SCAN+rVV10 predicts that a neutral vacant Al site (next to 6 Al and 6 Ti) in Ti3TaAl2N2 [P3m1, #156] (32 atoms per supercell) has a density of states N(E) averaged over approximately EF ± 0.4 eV of 0.505 states/eV per atom.

HSE predicts that Si substituting for Al in V7Al [R-3m, #166] (on 1 of 4 sublattice sites) has a density of states N(E) averaged over approximately EF ± 0.4 eV of 0.872 states/eV per atom.

r²SCAN+SOC gives Ta4VGe3 [C2/c, #15] a density of states N(E) averaged over approximately EF ± 0.4 eV of 0.481 states/eV per atom.

r²SCAN gives dinickel germanide [P-62m, #189] a density of states N(E) averaged over approximately EF ± 0.4 eV of 0.426 states/eV per atom.